Calculated properties

Mg₄CsSbTe₃ (P3̄m1, no. 164) | optB86b-vdW | mass density 3.87 g/cm³ | E_hull (compound itself excluded from the hull) 39 meV/atom
defect stannite Ga₂HgS₄ | DFT-r2SCAN | mass density 4.90 g/cm³ | E_hull (compound itself excluded from the hull) 18 meV/atom | crystal binding energy relative to isolated atoms 3.22 eV per atom; vs experiment: Ga2HgS4 (defect chalcopyrite, I-4): density = 5 g/cm³
AlRuFe₂Sc₂ (Cmcm, no. 63) | DFT-r2SCAN | mass density 5.82 g/cm³ | E_hull (compound itself excluded from the hull) 27 meV/atom | crystal binding energy relative to isolated atoms 4.95 eV per atom | electronic density of states at the Fermi level N(EF) 0.61 per eV per atom
Ni₂B (Fm3̄m, no. 225) | DFT-r2SCAN | mass density 7.62 g/cm³ | crystal binding energy relative to isolated atoms 5.42 eV per atom | electronic density of states at the Fermi level N(EF) 0.401 per eV per atom; vs experiment: Ni2B (tetragonal, I4/mcm): density = 8.05 g/cm³ (theoretical density)